Calculated properties

## SrSi2 in P-3m1
PBE results
ρ: 3.37 g cm⁻³
decomposition energy (negative if stable): 4 meV atom⁻¹
cohesive energy (E_coh): 3.94 eV per atom
DOS at EF: 0.205 per eV per atom
measured: SrSi2 (P4332): density 3.401 g/cm³ (X-ray)

## Ba3Nb4O12 in P4/mmm
r2SCAN results
ρ: 6.09 g cm⁻³
decomposition energy (negative if stable): 8 meV atom⁻¹
cohesive energy (E_coh): 6.58 eV per atom
DOS at EF: 0.21 per eV per atom

## vanadium monoxide in Pmmn
r²SCAN+U+rVV10 results
ρ: 5.61 g cm⁻³
measured: VO (NaCl structure, Fm-3m): density 5.6 g/cm³ (about 15% Schottky vacancies, pyknometry)

## LiPrNiSn in F-43m
r2SCAN results
ρ: 7.16 g cm⁻³
decomposition energy (negative if stable): 45 meV atom⁻¹